First-principles data

Compound, Space group, Case, Method, Remark, Result, measured
TaSbO4(0 0 1) surface, #2, -, DFT-r2SCAN, -, surface formation energy 0.7 J/m^2, -
Al3ZnSc4(1 0 0) surface, #229, -, DFT-r2SCAN, -, surface formation energy 1.6 J/m^2, -
Co12Lu2P7, #174, -, DFT-r2SCAN, -, cell volume per atom 12 Å³/atom, -
Rh4MgSc3, #229, -, DFT-r2SCAN, -, theoretical band gap 0.0 eV, -
defect chalcopyrite ZnGa2Te4, I-4, -, Boltzmann equation in r²SCAN, -, "wave-like tunneling fraction of the lattice thermal conductivity at 300 K from the Boltzmann transport equation with r2SCAN 0.71 %; anisotropy factor κ_lat(max)/κ_lat(min) at T = 300 K from the BTE with the r2SCAN meta-GGA 1.15; r2SCAN BTE phonon thermal conductivity κ_ph in the direction of poorest heat conduction at 300 K 5.44 W m-1 K-1; r2SCAN BTE mode-averaged phonon linewidth normalized by frequency at 300 K 0.81 %; isotropic average of the lattice thermal conductivity tensor at 300 K (Boltzmann transport, r2SCAN meta-GGA) 5.72 W m-1 K-1; isotropically averaged lattice contribution to the thermal conductivity for a crystallite size of 20 nm at 300 K (DFT, r2SCAN) 1.46 W m-1 K-1", -
AlMn2, #139, -, r²SCAN+rVV10, -, mass per unit volume 5.68 g cm⁻³; E_compound − E_competing phases 38 meV per atom; E_coh per atom 3.76 eV/atom; DOS at the Fermi level 0.75 per eV per atom, -
SrNiN, Pnma, -, DFT-r2SCAN, the magnetic order is undecided, largest atom-resolved magnetic moment 0.60 μ_B; magnetization 0.07 T; absolute DOS spin polarization at E_F 15 %; energy change from FM to the most stable non-FM ordering -24 meV per magnetic atom, -
Bi2OsSc6, #189, -, DFT-r2SCAN, -, bulk modulus K 75 GPa, -
Zn2HgTe3, #9, -, Boltzmann equation in r²SCAN, -, "wave-like tunneling fraction of the lattice thermal conductivity at 300 K from the Boltzmann transport equation with r2SCAN 5.71 %; anisotropy factor κ_lat(max)/κ_lat(min) at T = 300 K from the BTE with the r2SCAN meta-GGA 1.18; r2SCAN BTE phonon thermal conductivity κ_ph in the direction of poorest heat conduction at 300 K 1.62 W m-1 K-1; r2SCAN BTE mode-averaged phonon linewidth normalized by frequency at 300 K 2.36 %; isotropic average of the lattice thermal conductivity tensor at 300 K (Boltzmann transport, r2SCAN meta-GGA) 1.78 W m-1 K-1", -
SrCa3Ni, Pnma, -, DFT-r2SCAN, -, total magnetic moment per atom 0.0 μB/atom, -
PdBaGe2, #59, -, DFT-r2SCAN, -, width of the photon-energy range with indefinite permittivity 0.65 eV; metric chroma (C*) 1; L* value 70; a* (CIE 1976 L*a*b*) 0.00; b* (yellowness/blueness) 1; minimum plasma energy over polarizations 1.26 eV, -
BaSr2(PO4)2, R-3m, -, DFT-r2SCAN, -, mass per unit volume 4.81 g cm⁻³; E_compound − E_competing phases 13 meV per atom; E_coh per atom 5.85 eV/atom, -
ZrGeTe4, #36, -, optB86b-vdW, -, total magnetic moment per atom 0.0 μB/atom, -
Al4P6S18, #5, -, DFT-HSE06, -, theoretical band gap 3.2 eV, -
SnIn2MgN4, #121, -, AMSET (on HSE06's bands), -, photodiode electron mobility μ_n 1864.0 cm2/V·s; photodiode hole mobility μ_h 73.8 cm2/V·s, -
olivine-type SnMg2S4, -, -, DFT-HSE06, -, theoretical band gap 3.3 eV, "band gap 2.05 eV (orthorhombic, approximate)"
SrAs2O6, #162, -, DFT-PBEsol, -, total magnetic moment per atom 0.0 μB/atom, -
GdB2C2, #127, -, DFT-r2SCAN, -, ΔH_f -0.5 eV/atom, -
ThLa4Sb5(0 0 1) surface, #87, -, DFT-PBEsol, -, WF 3.6 eV, -
Sn5Ca3(1 1 1) surface, #63, -, DFT-r2SCAN, -, WF 3.3 eV, -
Hf3TiC4, Pm-3m, -, G0W0@r²SCAN, -, "inelastic lifetime τ of 2 eV electrons in the G0W0 approximation 16.1 fs; inelastic mean free path (IMFP) of 2 eV electrons from G₀W₀ 8.1 nm; inelastic mean free path (IMFP) of 5 eV electrons from G₀W₀ 1.6 nm; hot-hole lifetime at 2 eV (G0W0) 14.8 fs; hole λ_inel (2 eV, G₀W₀) 8.3 nm", -
PdMgTe, #216, -, DFT-r2SCAN, -, bulk modulus K 83 GPa, -
CdAg2, #15, -, DFT-r2SCAN, -, total magnetic moment per atom 0.0 μB/atom, -
As2Te2Se, #166, -, "an independent-particle absorption spectrum (r²SCAN+rVV10, shifted to G0W0's gap)", -, independent-particle birefringence Δn in the long-wavelength limit 0.872; polarization anisotropy of the absorption onset 0.01 eV; zero-frequency IPA refractive index n(0) 5.95; ion-clamped dielectric constant within the independent-particle approximation (IPA) 35.40; photovoltaic efficiency limit for an absorber thickness of 100 nm 18.4 %; theoretical energy of the absorption threshold above the fundamental gap 0.23 eV, -
GaMg2PN4, #7, temperature: 300, "Boltzmann equation in PET-MAD, on a structure that the potential relaxed and DFT didn't", -, "isotropic average of the lattice thermal conductivity κ_l at 300 K from MLP-based BTE calculations 38.00 W m-1 K-1; BTE-calculated κ_latt in the direction of easiest heat flow at 300 K (ML interatomic potential) 40.11 W m-1 K-1; smallest eigenvalue of κ_lat (ML potential, phonon BTE, T = 300 K) 35.12 W m-1 K-1; max/min LTC anisotropy at 300 K (MLIP-BTE) 1.14; mean phonon thermal conductivity κ_ph at 300 K for isotopically pure material (Boltzmann transport, machine-learned force field) 39.05 W m-1 K-1; mean relative phonon linewidth at 300 K (BTE, machine-learning potential) 0.57 %", -
NiLaBN, #129, -, "phonons alone in PBEsol, at 300 K", -, electron mean free path at 300 K 5.8 nm, -
CuPN2, I-42d, -, DD-r²SCANH with spin-orbit coupling, -, theoretical band gap 3.5 eV, -
X2-Sc2SiO5, #15, -, r²SCANh, -, theoretical smallest valence-to-conduction band separation at the same k-point 6.08 eV; mass per unit volume 3.53 g cm⁻³; E_compound − E_competing phases 16 meV per atom, density 3.49 g/cm³
ordered Cd0.2Zn0.8Te, #156, -, DFT-HSE06, -, theoretical smallest valence-to-conduction band separation at the same k-point 1.81 eV, -
PdMg4Y, #51, -, r²SCAN with the coupling to phonons, -, "Sommerfeld coefficient γ (r2SCAN, SOC-corrected where applicable) 9.43 mJ/(mol K²)", -
YAlTeO6, P-31c, -, DFT-r2SCAN, -, mass per unit volume 5.28 g cm⁻³; E_compound − E_competing phases -11 meV per atom; E_coh per atom 5.60 eV/atom, -
AlGd3O6, #36, -, DFT-r2SCAN, the magnetic order is undecided, total magnetic moment per atom 0.7 μB/atom, -